{"formula": "Au7In2Bi", "sg": "No. 65", "xc": "r2SCAN meta-GGA", "CIE L*": 87, "colour parameter a*": 0.00, "yellowness (b*)": 3, "CIELAB chroma C*": 3}
{"formula": "La4BiSbSe2", "sg": "No. 10", "xc": "r²SCAN+rVV10", "remark": "metallic, and in good metals electrons carry most of the heat", "K/G": 1.82, "vl [km s⁻¹]": 4.03, "shear-wave speed cs [km s⁻¹]": 2.27, "Debye sound velocity vD [km s⁻¹]": 2.52, "Debye temperature [K]": 237, "lower limit of lattice thermal conductivity [W/(m K)]": 0.48}
{"formula": "WMn8Ru3", "sg": "No. 156", "xc": "r2SCAN meta-GGA", "mean net atomic charge of W from Bader analysis [e]": 0.26, "mean net atomic charge of Mn from Bader analysis [e]": 0.17, "mean net atomic charge of Ru from Bader analysis [e]": -0.54}
{"formula": "Fe-langasite Sr3Fe3NbSi2O14", "xc": "r²SCAN+U", "mean net atomic charge of Sr from Bader analysis [e]": 1.68, "mean net atomic charge of Fe from Bader analysis [e]": 1.89, "mean net atomic charge of Nb from Bader analysis [e]": 2.88, "mean net atomic charge of Si from Bader analysis [e]": 3.30, "mean net atomic charge of O from Bader analysis [e]": -1.44}
{"formula": "V4W5Mo", "sg": "No. 123", "xc": "r2SCAN meta-GGA", "width of the hyperbolic region [eV]": 0.00, "mean interband ε″ (800–2500 nm)": 32}
{"formula": "CaAgNiF6", "sg": "C2/c", "xc": "r²SCAN+U", "total magnetic moment per atom [μ_B/atom]": 0.11}
{"formula": "Sc2ZrGa3", "sg": "No. 65", "xc": "r2SCAN meta-GGA", "Drude plasma energy ħΩ_p [eV]": 3.88, "rms band velocity at the Fermi level [×10⁵ m/s]": 4.21, "ρλ [×10⁻¹⁶ Ω m²]": 16.1, "ωp,min [eV]": 3.37, "ωp,max [eV]": 4.38, "resistivity × MFP along the best axis [×10⁻¹⁶ Ω m²]": 12.8}
{"formula": "Mg30ZnFeO32", "sg": "No. 123", "xc": "r²SCAN+U", "electron density-of-states effective mass [m₀]": 12, "effective density of states in the conduction band at 300 K [cm^-3]": 1.1e+21, "CB1–CB2 separation within the CBM spin channel [eV]": 0.11, "energy separation to the opposite-spin conduction band minimum [eV]": 0.11, "density-of-states mass md* for holes [m₀]": 13, "300 K effective density of valence-band states NV [cm^-3]": 1.2e+21}
{"formula": "Sc2Fe2GeSiC", "sg": "No. 8", "xc": "r2SCAN meta-GGA", "PDOS(EF) of scandium 3d orbitals per eV per atom of Sc": 0.48, "PDOS(EF) of iron 3d orbitals per eV per atom of Fe": 0.50, "PDOS(EF) of germanium 4s orbitals per eV per atom of Ge": 0.013, "PDOS(EF) of germanium 4p orbitals per eV per atom of Ge": 0.23, "PDOS(EF) of silicon 3p orbitals per eV per atom of Si": 0.22, "PDOS(EF) of carbon 2p orbitals per eV per atom of C": 0.14}
{"formula": "K2TcOCl5", "sg": "No. 62", "xc": "r²SCAN+rVV10", "mean net atomic charge of K from Bader analysis [e]": 0.87, "mean net atomic charge of Tc from Bader analysis [e]": 1.91, "mean net atomic charge of O from Bader analysis [e]": -0.60, "mean net atomic charge of Cl from Bader analysis [e]": -0.61}
{"formula": "BaZnGa2Ge", "sg": "No. 44", "xc": "r2SCAN meta-GGA", "mean net atomic charge of Ba from Bader analysis [e]": 1.23, "mean net atomic charge of Zn from Bader analysis [e]": -0.03, "mean net atomic charge of Ga from Bader analysis [e]": -0.20, "mean net atomic charge of Ge from Bader analysis [e]": -0.80}
{"formula": "Mn3C", "sg": "No. 62", "xc": "r2SCAN meta-GGA", "mean Bader atomic volume of manganese [Å³]": 11.0, "mean Bader atomic volume of carbon [Å³]": 10.0}